First-principles data

## Al2PdLi (Fm-3m)
r2SCAN meta-GGA results
wavelength of the dip in R(λ): 600 nm
dip reflectivity R_dip: 16 %

## Ru2NaP2 (I4/mmm)
r2SCAN meta-GGA results
wavelength of the dip in R(λ): 450 nm
dip reflectivity R_dip: 40 %

## Sr3Pd4In4 (Immm)
r2SCAN meta-GGA results
wavelength of the dip in R(λ): 460 nm
dip reflectivity R_dip: 42 %

## SnRh2Ba2 (C2/c)
r2SCAN meta-GGA results
wavelength of the dip in R(λ): 430 nm
dip reflectivity R_dip: 45 %

## EuCdO2H2Cl2 (P3m1)
r2SCAN meta-GGA results
wavelength of the dip in R(λ): 480 nm
dip reflectivity R_dip: 6 %

## SrSiH (R-3m)
r2SCAN meta-GGA results
wavelength of the dip in R(λ): 440 nm
dip reflectivity R_dip: 29 %

## Sn2Mg6N (Fm-3m)
r2SCAN meta-GGA results
wavelength of the dip in R(λ): 620 nm
dip reflectivity R_dip: 56 %

## Mg7Y (P-6m2)
r2SCAN meta-GGA results
wavelength of the dip in R(λ): 400 nm
dip reflectivity R_dip: 66 %

## AgLa2Sb (P4/mmm)
r2SCAN+rVV10 results
wavelength of the dip in R(λ): 480 nm
dip reflectivity R_dip: 39 %

## Sr2PtAu (P21/m)
r2SCAN meta-GGA results
wavelength of the dip in R(λ): 490 nm
dip reflectivity R_dip: 36 %

## CoSr2AsN (P4/mmm)
r2SCAN meta-GGA results
wavelength of the dip in R(λ): 720 nm
dip reflectivity R_dip: 27 %

## Y5PTe4 (I4/mmm)
r2SCAN+rVV10 results
wavelength of the dip in R(λ): 570 nm
dip reflectivity R_dip: 19 %

## Hf4InGaP2 (P-6m2)
r2SCAN meta-GGA results
wavelength of the dip in R(λ): 610 nm
dip reflectivity R_dip: 49 %

## Zn8AuPt2 (Immm)
r2SCAN meta-GGA results
wavelength of the dip in R(λ): 430 nm
dip reflectivity R_dip: 51 %

## SrRu2As2 (I4/mmm)
r2SCAN meta-GGA results
wavelength of the dip in R(λ): 610 nm
dip reflectivity R_dip: 41 %

## YCa3S4 (Pmmm)
r2SCAN meta-GGA results
wavelength of the dip in R(λ): 650 nm
dip reflectivity R_dip: 2 %

## MgNi2H3 (Cmce)
r2SCAN meta-GGA results
wavelength of the dip in R(λ): 610 nm
dip reflectivity R_dip: 25 %

## Au6PtSc2 (C2/m)
r2SCAN meta-GGA results
wavelength of the dip in R(λ): 400 nm
dip reflectivity R_dip: 46 %

## ScLa3Ba3Te8 (R-3m)
r2SCAN+rVV10 results
wavelength of the dip in R(λ): 410 nm
dip reflectivity R_dip: 24 %

## GaRh2YCa (Imm2)
r2SCAN meta-GGA results
wavelength of the dip in R(λ): 530 nm
dip reflectivity R_dip: 45 %

## Ni4GaAl3 (P4/mmm)
r2SCAN meta-GGA results
wavelength of the dip in R(λ): 610 nm
dip reflectivity R_dip: 31 %

## Zn2Y5Sb (I4/mcm)
r2SCAN meta-GGA results
wavelength of the dip in R(λ): 410 nm
dip reflectivity R_dip: 34 %

## SnMg2LaSi (I4mm)
r2SCAN meta-GGA results
wavelength of the dip in R(λ): 480 nm
dip reflectivity R_dip: 47 %

## ZnCu2CoSc4 (R-3m)
r2SCAN meta-GGA results
wavelength of the dip in R(λ): 410 nm
dip reflectivity R_dip: 36 %